Computed values

yttrium aluminum boride (YAlB4) in P4/mmm, No. 123 | DFT-r2SCAN | ρ 4.08 g cm⁻³ | formation energy with respect to competing phases 179 meV/atom | energy of cohesion 5.78 eV per atom | DOS at EF 0.14 per eV per atom